Calculated properties

DD-PBE0 predicts that a substitutional Ca impurity at the Ti site in ramsdellite-type TiO2 (dopant: Ca, 25%) (remark: doubtful) has a computed widest gap near the Fermi level of 1.917 eV. Experiment gives undoped TiO2 (phase not stated) a band gap of 3.0 eV (298 K).
hybrid DFT (HSE06) gives a substitutional Cd impurity at the Fe site in monoclinic LiFeSn2O6 (C2/c, No. 15) (1 out of 4) (remark: not the ground state) a computed widest gap near the Fermi level of 2.564 eV, a computed gap between filled and empty levels of 0.070 eV, a net spin moment of the cell of 14 μB and a largest spin moment on one atom of 4.104 μB.
DD-RSH-CAM predicts that a substitutional F impurity at the O site in cubic BNbO4 (F-43m, No. 216) (1 out of 16) has a computed widest gap near the Fermi level of 5.961 eV, a computed gap between filled and empty levels of 1.715 eV, a net spin moment of the cell of 1 μB and a largest spin moment on one atom of 0.158 μB.
HSE12s gives monoclinic K2H2VOF5 (C2/c, No. 15) (remark: doubtful) a computed widest gap near the Fermi level of 4.797 eV.